First-principles data

Formula & Symmetry & System & Method & Calculated band gap [eV] & lab value \\
\hline
Ge4Si & C2/m & - & HSE06@PBE & 0.9 & Ge0.8Si0.2 (alloy, Fd-3m): band gap 0.86 eV (single crystal) \\
Sb2Se3 & P21/m & (010) slab, d_slab = 6.0 Å & HISS & 1.7 & bulk Sb2Se3 (orthorhombic, Pnma): band gap 1.2 eV \\
TaMn2Ge & Fm-3m & (110) slab, d_slab = 4.2 Å & WC & 0.0 & - \\
PdAl4Si & I41/amd & (110) slab, d_slab = 4.2 Å & HSE & 0.0 & - \\
Sc6Ru5Co & Immm & (001) slab, d_slab = 13.4 Å & vdW-DF-cx & 0.0 & - \\
Hf4GePN2 & P-6m2 & - & r²SCAN & 0.0 & - \\
Hf2VZn & P4/mmm & (110) slab, d_slab = 6.9 Å & HSE & 0.0 & - \\
LaFe2PN & Cmcm & - & HSE & 0.0 & - \\